Calculated properties

Formula; Symmetry; Case; Functional; Remark; Relaxed cleavage energy (sum over both faces) [J/m²]
Al; Fm-3m, no. 225; (111) cleavage through a layer of substitutional Li on Al sites, Li areal density 3.63 nm⁻², i.e. 1 per 4 in-plane primitive cells, uncharged cell, interlayer spacing 2.30 Å at the cut; RPBE on rescaled r2SCAN geometries; not checked against measurements; 1.405
Cu; Fm-3m; cleavage through a sheet of V on Cu sites in the (111) plane, 4.52 V per nm² or 1 per 4 primitive cells of the plane, neutral cell, cut between atomic planes 2.06 Å apart; r2SCAN; not checked against measurements; 3.18